Relaxed structures from a DFT study of interstitial Al at the Si core of the Lomer edge dislocation in SiC (F-43m)

They can include metastable forms and reference structures, such as a clean host or a free molecule. Learned potentials proposed many of the starting structures, and made any amorphous part.

The defect in the dipole's cell (AlC280Si280, net moment 1 μB), relaxed in r2SCAN:
561
Lattice="15.3561 -15.482 -1.5404 15.3562 15.482 1.5401 0 0 12.3218" pbc="T T T"
Si 15.297 -13.826 0.004
C 13.906 -12.652 0.005
C 16.95 -12.731 0.006
Si 15.741 -9.394 0.005
Si 18.819 -9.448 0.004
Si 12.734 -9.313 0.005
Si 9.73 -9.2 0.006
C 20.436 -8.373 -0.006
C 14.272 -8.256 0.005
C 17.31 -8.304 0.006
C 8.191 -8.185 0.008
C 11.27 -8.197 0.006
Si 6.651 -5.153 0.012
Si 9.727 -5.148 0.007
Si 12.732 -5.057 0.003
Si 15.735 -4.988 0.003
Si 18.827 -4.957 0.001
Si 21.968 -4.888 -0.002
Si 25.117 -4.882 -0.001
C 8.191 -4.163 0.009
C 5.168 -4.07 0.023
C 11.193 -4.037 0.001
C 14.17 -3.902 0.003
C 17.223 -3.865 0.002
C 20.344 -3.797 0
C 26.739 -3.794 0.002
C 23.541 -3.698 0
Si 7.001 -1.05 0.036
Si 9.319 -1.005 0.003
Si 4.122 -0.72 0.037
Si 12.213 -0.671 -0.003
Si 1.093 -0.598 0.006
Si 15.266 -0.583 0
Si 18.367 -0.518 0.001
Si 28.713 -0.521 0.003
Si 21.555 -0.365 0.002
Si 25.528 -0.366 0.002
C 5.796 0.283 0.107
C 15.051 -14.912 1.546
Si 14.067 -11.563 1.545
Si 17.112 -11.638 1.546
C 18.754 -10.569 1.546
C 15.658 -10.489 1.545
C 12.675 -10.369 1.545
Si 8.193 -7.173 1.549
Si 11.273 -7.176 1.546
Si 14.284 -7.187 1.545
Si 17.325 -7.195 1.544
Si 20.442 -7.222 1.538
Si 23.545 -7.22 1.532
C 9.737 -6.162 1.548
C 12.775 -6.104 1.545
C 15.79 -6.08 1.544
C 18.874 -6.086 1.541
C 21.991 -6.048 1.536
Si 11.121 -2.995 1.543
Si 14.047 -2.816 1.542
Si 17.105 -2.761 1.541
Si 20.262 -2.671 1.54
Si 26.822 -2.669 1.541
Si 23.542 -2.54 1.54
C 9.598 -2.023 1.543
C 12.453 -1.748 1.539
C 15.475 -1.67 1.541
C 18.568 -1.614 1.541
C 28.514 -1.616 1.544
C 21.775 -1.482 1.541
C 25.308 -1.482 1.542
Si 10.159 1.444 1.524
Si 3.019 1.581 1.544
Si 13.346 1.601 1.536
Si 16.432 1.663 1.541
Si 19.447 1.759 1.543
Si 27.64 1.758 1.544
Si 22.257 2.087 1.544
Si 24.832 2.087 1.544
C 8.216 2.392 1.491
C 4.75 2.643 1.545
C 11.617 2.661 1.529
C 14.779 2.761 1.539
C 17.826 2.833 1.543
C 20.706 3.052 1.545
C 26.383 3.052 1.545
C 23.545 3.325 1.545
Si 6.627 5.917 1.526
Si 9.76 5.936 1.524
Si 12.915 6.043 1.537
Si 15.993 6.088 1.543
Si 19.002 6.169 1.546
Si 22.008 6.282 1.547
C 8.19 7.093 1.528
C 11.305 7.126 1.53
C 14.424 7.179 1.542
C 17.461 7.22 1.547
C 20.467 7.282 1.549
Si 12.906 10.536 1.543
C 14.502 11.615 1.547
C 6.647 -6.167 1.552
Si 8.191 -3.167 1.555
Si 5.239 -3.026 1.562
C 6.766 -2.067 1.571
C 3.897 -1.79 1.571
Si 6.163 1.388 1.556
Si 18.985 10.403 1.556
Si 15.982 10.479 1.554
C 17.537 11.546 1.566
Si 15.295 -13.828 3.087
C 13.906 -12.652 3.085
C 16.95 -12.732 3.088
Si 18.827 -9.454 3.086
Si 15.743 -9.394 3.085
Si 12.736 -9.313 3.085
Si 9.732 -9.2 3.086
C 20.441 -8.374 3.082
C 14.274 -8.257 3.085
C 17.315 -8.309 3.084
C 8.193 -8.186 3.088
C 11.271 -8.198 3.086
Si 6.655 -5.153 3.094
Si 9.73 -5.149 3.091
Si 12.732 -5.056 3.086
Si 15.735 -4.986 3.082
Si 18.827 -4.956 3.08
Si 21.969 -4.887 3.077
Si 25.12 -4.882 3.074
C 8.194 -4.165 3.098
C 5.174 -4.065 3.098
C 11.195 -4.037 3.088
C 14.169 -3.9 3.082
C 17.223 -3.863 3.081
C 20.345 -3.797 3.079
C 26.743 -3.794 3.078
C 23.543 -3.698 3.078
Si 7.025 -1.041 3.099
Si 9.331 -1.015 3.086
Si 4.149 -0.7 3.099
Si 12.206 -0.666 3.078
Si 1.105 -0.595 3.087
Si 15.263 -0.582 3.08
Si 18.365 -0.517 3.082
Si 28.719 -0.52 3.084
Si 21.555 -0.365 3.082
Si 25.531 -0.366 3.082
C 5.871 0.364 3.12
C 10.488 0.391 3.073
C 2.776 0.501 3.09
C 13.591 0.52 3.078
C 16.677 0.577 3.081
C 19.77 0.673 3.083
C 27.317 0.672 3.084
C 22.727 1.07 3.084
C 24.362 1.07 3.084
Si 8.203 3.566 3.057
Si 4.895 3.746 3.084
Si 11.488 3.767 3.07
Si 14.624 3.854 3.079
Si 17.67 3.921 3.083
Si 20.616 4.104 3.085
Si 26.477 4.104 3.085
Si 23.547 4.291 3.085
C 6.6 4.758 3.071
C 9.795 4.783 3.063
C 12.987 4.927 3.075
C 16.079 4.996 3.082
C 19.063 5.113 3.086
C 22.019 5.275 3.086
C 25.075 5.276 3.086
Si 11.303 8.283 3.07
Si 14.408 8.289 3.081
Si 17.446 8.285 3.088
Si 20.465 8.302 3.09
C 9.742 9.44 3.074
C 12.865 9.408 3.076
C 15.938 9.39 3.088
C 18.953 9.36 3.094
Si 17.666 12.639 3.098
Si 14.621 12.718 3.084
C 16.247 13.8 3.088
C 15.032 -14.917 4.626
Si 14.062 -11.563 4.626
Si 17.104 -11.639 4.63
C 18.756 -10.571 4.629
C 15.655 -10.487 4.625
C 12.673 -10.368 4.625
Si 8.193 -7.174 4.629
Si 11.274 -7.177 4.627
Si 14.284 -7.187 4.625
Si 17.326 -7.194 4.622
Si 20.442 -7.215 4.618
Si 23.553 -7.209 4.609
C 6.647 -6.168 4.632
C 9.739 -6.165 4.63
C 12.775 -6.104 4.627
C 15.79 -6.079 4.622
C 18.874 -6.083 4.62
C 21.994 -6.043 4.616
Si 8.189 -3.155 4.637
Si 5.24 -3.022 4.634
Si 11.119 -2.99 4.629
Si 14.048 -2.815 4.621
Si 17.107 -2.761 4.621
Si 20.263 -2.671 4.62
Si 26.822 -2.67 4.62
Si 23.543 -2.541 4.619
C 6.76 -2.046 4.64
C 9.598 -2.012 4.638
C 3.895 -1.789 4.628
C 12.455 -1.747 4.62
C 15.478 -1.67 4.62
C 18.57 -1.615 4.621
C 28.513 -1.618 4.622
C 21.776 -1.483 4.621
C 25.308 -1.483 4.621
Si 10.169 1.454 4.614
Si 3.015 1.578 4.633
Si 13.354 1.602 4.618
Si 16.437 1.662 4.622
Si 19.45 1.759 4.623
Si 27.64 1.757 4.625
Si 22.259 2.087 4.625
Si 24.833 2.087 4.625
C 8.245 2.414 4.624
C 4.753 2.643 4.633
C 11.629 2.667 4.614
C 14.786 2.762 4.62
C 17.83 2.833 4.623
C 20.708 3.052 4.625
C 26.384 3.052 4.625
C 23.546 3.325 4.625
Si 6.635 5.917 4.619
Si 9.79 5.968 4.595
Si 12.926 6.051 4.611
Si 15.999 6.089 4.622
Si 19.005 6.168 4.626
Si 22.01 6.281 4.627
C 8.198 7.1 4.612
C 11.323 7.146 4.604
C 14.432 7.182 4.618
C 17.465 7.22 4.626
C 20.47 7.281 4.628
Si 18.992 10.406 4.632
Si 12.909 10.535 4.616
Si 15.99 10.484 4.625
C 14.508 11.617 4.622
C 17.55 11.557 4.631
Si 6.173 1.407 4.662
Si 8.32 3.621 6.133
Si 11.543 3.787 6.146
C 9.86 4.842 6.127
Si 11.317 8.296 6.145
Si 15.264 -13.831 6.169
C 13.886 -12.651 6.166
C 16.896 -12.732 6.17
Si 15.742 -9.392 6.165
Si 18.825 -9.444 6.161
Si 12.735 -9.313 6.166
Si 9.731 -9.2 6.167
C 20.443 -8.365 6.156
C 14.273 -8.256 6.165
C 17.312 -8.303 6.161
C 8.193 -8.185 6.169
C 11.271 -8.198 6.167
Si 6.652 -5.153 6.171
Si 9.727 -5.148 6.169
Si 12.73 -5.055 6.167
Si 15.735 -4.987 6.162
Si 18.827 -4.955 6.16
Si 21.97 -4.886 6.157
Si 25.121 -4.881 6.156
C 8.19 -4.163 6.173
C 5.171 -4.063 6.172
C 11.19 -4.033 6.171
C 14.169 -3.901 6.161
C 17.223 -3.863 6.161
C 20.345 -3.797 6.16
C 26.741 -3.794 6.159
C 23.543 -3.698 6.159
Si 7.004 -1.029 6.18
Si 9.326 -0.98 6.173
Si 4.096 -0.731 6.169
Si 12.224 -0.666 6.158
Si 1.08 -0.605 6.168
Si 15.274 -0.584 6.16
Si 18.371 -0.518 6.162
Si 28.709 -0.523 6.164
Si 21.557 -0.366 6.162
Si 25.528 -0.367 6.163
C 5.775 0.317 6.171
C 10.523 0.405 6.16
C 2.737 0.486 6.17
C 13.614 0.517 6.159
C 16.69 0.574 6.162
C 19.776 0.672 6.163
C 27.309 0.67 6.164
C 22.728 1.07 6.164
C 24.36 1.07 6.164
Si 4.887 3.725 6.18
Si 14.65 3.856 6.16
Si 17.681 3.921 6.164
Si 20.621 4.104 6.166
Si 26.476 4.104 6.166
Si 23.548 4.291 6.166
C 6.626 4.742 6.176
C 13.022 4.945 6.152
C 16.096 5.001 6.162
C 19.07 5.115 6.166
C 22.022 5.276 6.167
C 25.075 5.276 6.166
Si 14.415 8.292 6.157
Si 17.45 8.287 6.166
Si 20.467 8.301 6.169
C 9.749 9.446 6.153
C 12.874 9.415 6.154
C 15.943 9.394 6.162
C 18.956 9.362 6.17
Si 17.663 12.638 6.166
Si 14.619 12.715 6.162
C 16.243 13.797 6.165
C 15.005 -14.92 7.708
Si 14.059 -11.563 7.706
Si 17.097 -11.637 7.708
C 18.75 -10.552 7.696
C 15.651 -10.483 7.706
C 12.671 -10.367 7.706
Si 8.191 -7.173 7.71
Si 11.272 -7.176 7.707
Si 14.284 -7.187 7.705
Si 17.325 -7.194 7.703
Si 20.443 -7.214 7.697
Si 23.555 -7.206 7.694
C 6.644 -6.166 7.712
C 9.736 -6.163 7.709
C 12.775 -6.104 7.706
C 15.789 -6.079 7.703
C 18.873 -6.083 7.701
C 21.994 -6.043 7.697
Si 8.182 -3.159 7.712
Si 5.219 -3.026 7.713
Si 11.113 -2.982 7.709
Si 14.051 -2.819 7.701
Si 17.108 -2.762 7.702
Si 20.264 -2.671 7.701
Si 26.817 -2.671 7.702
Si 23.541 -2.541 7.701
C 6.754 -2.058 7.706
C 9.579 -1.999 7.71
C 3.845 -1.825 7.702
C 12.459 -1.752 7.698
C 15.481 -1.672 7.701
C 18.572 -1.615 7.702
C 28.501 -1.621 7.704
C 21.777 -1.483 7.702
C 25.303 -1.484 7.702
Si 10.383 1.52 7.681
Si 2.926 1.562 7.718
Si 13.427 1.61 7.698
Si 16.463 1.663 7.702
Si 19.46 1.759 7.704
Si 27.628 1.757 7.706
Si 22.26 2.088 7.705
Si 24.83 2.087 7.705
C 4.612 2.621 7.718
C 8.799 2.675 7.696
C 11.796 2.69 7.693
C 14.844 2.764 7.7
C 17.851 2.833 7.704
C 20.714 3.053 7.706
C 26.377 3.054 7.706
C 23.546 3.326 7.706
Si 6.645 5.939 7.689
Si 9.822 6.009 7.669
Si 12.944 6.06 7.693
Si 16.007 6.092 7.703
Si 19.008 6.169 7.707
Si 22.011 6.282 7.708
C 8.212 7.115 7.689
C 11.345 7.166 7.686
C 14.443 7.189 7.7
C 17.47 7.223 7.706
C 20.471 7.283 7.709
Si 18.989 10.406 7.709
Si 12.908 10.535 7.698
Si 15.986 10.481 7.701
C 14.503 11.614 7.702
C 17.541 11.551 7.701
Si 5.787 1.205 7.822
Si 7.859 1.487 8.7
Si 15.274 -13.828 9.245
C 13.89 -12.651 9.246
C 16.913 -12.732 9.247
Si 15.74 -9.393 9.246
Si 18.822 -9.448 9.243
Si 12.734 -9.312 9.247
Si 9.73 -9.2 9.248
C 20.442 -8.369 9.235
C 14.272 -8.256 9.246
C 17.311 -8.304 9.244
C 8.191 -8.185 9.249
C 11.269 -8.198 9.247
Si 9.724 -5.147 9.249
Si 12.73 -5.055 9.245
Si 15.735 -4.987 9.244
Si 18.827 -4.956 9.241
Si 21.969 -4.886 9.239
Si 25.119 -4.881 9.24
C 11.189 -4.034 9.244
C 14.169 -3.901 9.243
C 17.223 -3.864 9.242
C 20.345 -3.797 9.241
C 26.738 -3.795 9.243
C 23.542 -3.698 9.241
Si 9.331 -0.98 9.241
Si 12.246 -0.679 9.239
Si 15.281 -0.585 9.242
Si 18.373 -0.518 9.243
Si 28.696 -0.523 9.246
Si 21.556 -0.365 9.243
Si 25.523 -0.366 9.244
C 10.566 0.384 9.222
C 13.628 0.514 9.237
C 16.695 0.573 9.243
C 19.777 0.671 9.244
C 27.298 0.669 9.245
C 22.726 1.07 9.245
C 24.357 1.07 9.245
Si 4.867 3.728 9.249
Si 8.434 3.808 9.194
Si 11.579 3.794 9.232
Si 14.662 3.858 9.24
Si 17.685 3.922 9.244
Si 20.622 4.105 9.246
Si 26.474 4.105 9.246
Si 23.548 4.291 9.247
C 6.658 4.769 9.216
C 9.931 4.926 9.245
C 13.042 4.954 9.24
C 16.103 5.004 9.245
C 19.072 5.116 9.247
C 22.022 5.277 9.248
C 25.074 5.277 9.247
Si 11.317 8.297 9.239
Si 14.416 8.294 9.243
Si 17.449 8.289 9.248
Si 20.465 8.303 9.25
C 9.75 9.447 9.238
C 12.873 9.414 9.241
C 15.943 9.397 9.246
Si 17.635 12.619 9.242
Si 14.606 12.711 9.245
C 16.22 13.787 9.247
Si 6.647 -5.151 9.252
C 8.186 -4.161 9.251
C 5.166 -4.061 9.256
Si 6.911 -1.074 9.264
Si 3.983 -0.814 9.286
Si 1.049 -0.607 9.251
C 5.55 0.114 9.279
C 2.678 0.467 9.254
C 18.955 9.365 9.25
C 8.426 2.389 10.544
Si 10.268 1.45 10.746
C 15.039 -14.915 10.787
Si 14.062 -11.563 10.786
Si 17.103 -11.636 10.785
C 18.741 -10.556 10.792
C 15.652 -10.486 10.787
C 12.671 -10.368 10.787
Si 8.19 -7.172 10.789
Si 11.271 -7.176 10.787
Si 14.284 -7.187 10.786
Si 17.324 -7.195 10.785
Si 20.441 -7.218 10.778
Si 23.548 -7.211 10.778
C 6.644 -6.166 10.792
C 9.736 -6.163 10.788
C 12.775 -6.104 10.785
C 15.789 -6.08 10.785
C 18.873 -6.084 10.781
C 21.991 -6.044 10.779
Si 8.181 -3.158 10.791
Si 5.213 -3.033 10.808
Si 11.117 -2.988 10.782
Si 14.051 -2.819 10.784
Si 17.108 -2.763 10.783
Si 20.263 -2.671 10.782
Si 26.816 -2.67 10.784
Si 23.54 -2.541 10.782
C 6.742 -2.066 10.817
C 9.587 -2.007 10.779
C 3.838 -1.836 10.839
C 12.46 -1.753 10.782
C 15.48 -1.672 10.783
C 18.571 -1.615 10.783
C 28.501 -1.62 10.786
C 21.775 -1.483 10.783
C 25.302 -1.483 10.784
Al 5.954 1.296 10.79
Si 2.972 1.579 10.783
Si 13.382 1.601 10.775
Si 16.446 1.662 10.782
Si 19.453 1.759 10.784
Si 27.631 1.757 10.785
Si 22.257 2.088 10.786
Si 24.829 2.087 10.785
C 4.631 2.687 10.782
C 11.683 2.673 10.766
C 14.805 2.763 10.78
C 17.837 2.833 10.784
C 20.709 3.053 10.786
C 26.378 3.053 10.786
C 23.544 3.325 10.787
Si 6.64 5.933 10.766
Si 9.813 6.007 10.79
Si 12.937 6.059 10.785
Si 16.003 6.092 10.786
Si 19.006 6.17 10.788
Si 22.009 6.282 10.789
C 8.206 7.112 10.776
C 11.339 7.165 10.792
C 14.439 7.188 10.786
C 17.467 7.224 10.789
C 20.469 7.283 10.79
Si 18.984 10.407 10.793
Si 12.905 10.534 10.785
Si 15.983 10.482 10.789
C 14.499 11.614 10.787
C 17.537 11.553 10.794
C 10.498 0.391 12.305
C 2.756 0.493 12.33
C 13.597 0.518 12.318
C 16.681 0.576 12.323
C 19.771 0.673 12.324
C 27.311 0.671 12.326
C 22.726 1.07 12.326
C 24.359 1.07 12.326
Si 8.199 3.546 12.263
Si 4.864 3.739 12.31
Si 11.503 3.766 12.31
Si 14.631 3.854 12.321
Si 17.672 3.921 12.325
Si 20.617 4.105 12.327
Si 26.474 4.104 12.326
Si 23.546 4.291 12.327
C 6.597 4.741 12.286
C 9.796 4.772 12.283
C 12.993 4.931 12.318
C 16.083 4.998 12.324
C 19.064 5.114 12.327
C 22.019 5.276 12.328
C 25.073 5.276 12.328
Si 11.311 8.294 12.327
Si 14.411 8.292 12.328
Si 17.446 8.288 12.33
Si 20.463 8.303 12.331
C 9.744 9.445 12.321
C 12.869 9.414 12.328
C 15.939 9.395 12.331
C 18.953 9.364 12.333
Si 14.606 12.713 12.329
C 16.22 13.788 12.333
Si 17.632 12.615 12.353
